Computed values

Q: What does r²SCAN+rVV10 give for AgBi₂O₂I₃ (P4/nmm, no. 129)?
A: The density is 7.53 g/cm³, the energy above competing phases is 15 meV/atom and the cohesive energy is 3.17 eV/atom.

Task: estimate the r²SCAN+rVV10 result for chromium manganese antimonide (CrMnSb) (F-43m, no. 216).
Answer: density 6.36 g/cm³, energy above competing phases 73 meV/atom, cohesive energy 3.42 eV/atom and states at Fermi level 0.29 per eV per atom

Task: estimate the r²SCAN+D4 result for yttrium monobromide (YBr) (R-3m, no. 166).
Answer: density 4.53 g/cm³, energy above competing phases 7 meV/atom and states at Fermi level 0.57 per eV per atom

Task: estimate the DFT-r2SCAN result for the Cs-Rb-Au compound CsRbAu₂ (Amm2, no. 38).
Answer: density 6.66 g/cm³, energy above competing phases 3 meV/atom and cohesive energy 2.41 eV/atom

Q: What does r²SCAN+rVV10 give for sodium silver fluoride (Na₂AgF₆) (P2₁/c, no. 14)?
A: The density is 3.62 g/cm³, the energy above competing phases is 3 meV/atom and the cohesive energy is 3.14 eV/atom.

In experiments on BiOF (E0_1 type, P4/nmm), the density is 9.1 g/cm³.
Q: What does DFT-r2SCAN give for bismuthyl fluoride (BiOF) (Pnma, no. 62)?
A: The density is 9.27 g/cm³, the energy above competing phases is 13 meV/atom and the cohesive energy is 3.93 eV/atom.

Q: What does r²SCAN+D4 give for H₂S₃O₄Cl₈ (C2, no. 5)?
A: The density is 1.88 g/cm³.

Task: estimate the DFT-PBE result for SrFeH8 (Cmcm) (no spin).
Answer: density 2.93 g/cm³ and cohesive energy 2.66 eV/atom

In experiments on Pd3Pb2S2 (laflammeite, monoclinic), the density is 9.41 g/cm³ (natural mineral, calculated from X-ray cell).
Q: What does DFT-r2SCAN give for shandite-type Pd₃Pb₂S₂?
A: The density is 9.08 g/cm³, the energy above competing phases is 9 meV/atom and the states at Fermi level is 0.26 per eV per atom.

Task: estimate the r²SCAN+U result for Li10Fe5Cr7O26 (P1).
Answer: density 3.73 g/cm³, energy above competing phases 66 meV/atom and states at Fermi level 0.09 per eV per atom

Task: estimate the r²SCAN+U result for copper manganese fluoride (CuMnF₆) (P-1, no. 2).
Answer: density 4.18 g/cm³ and energy above competing phases -58 meV/atom

Task: estimate the DFT-r2SCAN result for CaCu2Ga (R-3m).
Answer: density 5.21 g/cm³, energy above competing phases 12 meV/atom, cohesive energy 3.47 eV/atom and states at Fermi level 0.38 per eV per atom

Q: What does r²SCAN+U give for La2ZnNiO5 (P2/m)?
A: The density is 6.88 g/cm³ and the energy above competing phases is 80 meV/atom.

Task: estimate the DFT-r2SCAN result for LiSbSe2 (Cm).
Answer: density 4.87 g/cm³, energy above competing phases 9 meV/atom and cohesive energy 3.00 eV/atom

Q: What does r²SCAN+rVV10 give for NaBe2NF2 (P-3m1)?
A: The density is 3.00 g/cm³, the energy above competing phases is 98 meV/atom and the cohesive energy is 4.92 eV/atom.

Task: estimate the DFT-PBE result for NbFeSb (F-43m).
Answer: density 8.50 g/cm³, energy above competing phases -131 meV/atom and cohesive energy 5.21 eV/atom